compound  symmetry  theory  result
SmTiGe  #129  r2SCAN  elastic stiffness C11 143 GPa; elastic stiffness C12 75.2 GPa; elastic stiffness C13 44.0 GPa; elastic stiffness C33 151 GPa; elastic stiffness C44 53.9 GPa; elastic stiffness C66 85.7 GPa
RbCuAsCl<sub>6</sub>  #5  r2SCAN+rVV10  volume 28.4 Å³/atom
Y<sub>2</sub>Rh<sub>2</sub>Cu  #15  r2SCAN  ε′(633 nm) 2.5; optical dielectric constant (imaginary part, 633 nm) 21
Na<sub>2</sub>CeInS<sub>4</sub>  #10  HSE06  computed electronic band gap 1.70 eV